DFT (r2SCAN) gives the (10-12) surface of Mn10Sn3Si3 (P-62m) an E<sub>surf</sub> of 0.92 J/m^2.
DFT (r2SCAN) gives the (103) surface of Pt3Sb (I4/mmm) (remark: perhaps lowered by a distortion) an E<sub>surf</sub> of 0.60 J/m^2.
r2SCAN+rVV10 predicts that the (211) surface of NbSi (Pnma) has an E<sub>surf</sub> of 1.85 J/m^2.
DFT (r2SCAN) gives the (1 5 0) face of Ba<sub>2</sub>CdP<sub>2</sub> (barium cadmium phosphide) (Cmc2<sub>1</sub>, No. 36) an E<sub>surf</sub> of 0.63 J/m^2.
DFT (r2SCAN) gives the (10-10) face of Y<sub>7</sub>Pt<sub>3</sub> intermetallic (P6<sub>3</sub>mc, No. 186) an E<sub>surf</sub> of 1.06 J/m^2.
DFT (r2SCAN) gives the (1 1 8) face of TaAl<sub>2</sub> intermetallic (I4<sub>1</sub>/amd, No. 141) an E<sub>surf</sub> of 1.59 J/m^2.
DFT (r2SCAN) predicts that the (10-11) face of zirconium nitride (ZrN) (P6<sub>3</sub>/mmc, No. 194) has an E<sub>surf</sub> of 2.18 J/m^2.
r2SCAN+rVV10 predicts that the (0001) face of AgNb<sub>4</sub>S<sub>8</sub> (silver niobium sulfide) (R3m, No. 160) (alternate slab termination) has an E<sub>surf</sub> of 0.22 J/m^2.
DFT (r2SCAN) gives the (1 0 0) face of SnSi<sub>7</sub> (tin silicide) (P-43m, No. 215) an E<sub>surf</sub> of 1.36 J/m^2.
DFT (r2SCAN) predicts that the (0 0 1) face of CuGa<sub>3</sub>As<sub>2</sub>Se<sub>2</sub> (P-4m2, No. 115) has an E<sub>surf</sub> of 0.34 J/m^2.
DFT (r2SCAN) gives the (0001) surface of Mn4Co5Ga (R-3m) an E<sub>surf</sub> of 2.31 J/m^2.
DFT (r2SCAN) predicts that the (0 1 0) face of Sr<sub>8</sub>Ta<sub>15</sub>NbO<sub>48</sub> (strontium tantalum niobium oxide) (P1, No. 1) has an E<sub>surf</sub> of 1.35 J/m^2.
DFT (r2SCAN) gives the (1 0 1) face of Y<sub>3</sub>CoRh intermetallic (P2<sub>1</sub>/m, No. 11) an E<sub>surf</sub> of 1.04 J/m^2.
r2SCAN+rVV10 predicts that the (0 0 1) face of HfTaSe (hafnium tantalum selenide) (P4/nmm, No. 129) has an E<sub>surf</sub> of 0.28 J/m^2.
DFT (r2SCAN) predicts that the (20-21) surface of NbMnSi (P-62m) has an E<sub>surf</sub> of 2.34 J/m^2.
DFT-PBEsol gives the (10-14) surface of Ti2CN (R-3m) an E<sub>surf</sub> of 1.63 J/m^2.